Calculations on an O atom (bonded to 1 In, 1 Ga and 2 Zn; to 1 In and 3 Zn without the defect; 3.42 Å from the defect) at interstitial H (charge -1; as a hydroxyl; nearest metals Zn at 2.5 Å, Zn at 2.6 Å, Ga at 2.7 Å, Zn at 2.8 Å and Ga at 3.2 Å) in a-InGaZnO₄ (cooling rate 3 K/ps) with LAK on r2SCAN geometries (remark: such values missed their lab check; a learned potential made the glass; metals trap two of the electrons, and in HSE06 such forms are almost never as stable as charge +1; includes a lasting rearrangement of the glass) yield a ¹⁷O quadrupole coupling C_Q (eQV_zz/h) of -2.18 MHz.